Computed values

Crystal & Space group & Theory & Remark & Alloy formation enthalpy from the Cm parent compounds Ga$_{2}$Al$_{4}$N$_{5}$As and In$_{2}$Al$_{4}$N$_{5}$As [meV atom⁻¹] \\
\hline
monoclinic InGaAl4N5As & Cm & LDA & doubtful: it includes the strain energy of another functional's geometry & -12.55 \\